DFT results

| Formula | Case | Functional | Remark | ε(+1/0) − E_VBM, Si [eV] |
|---|---|---|---|---|
| O vacancy near the interface in HfO₂/SiO₂/Si(110) | 3.5 Å into the amorphous HfO2 from interface 2, the first interface of SiO2 with HfO2, at a site bonded to 3 Hf | TASK | one site in one model; one charge is only metastable; the defect moves or rebonds away from this site; a nearby site is lower; a lower state of another sort isn't counted; the same calculation in HSE06 missed its lab check | 2.10 |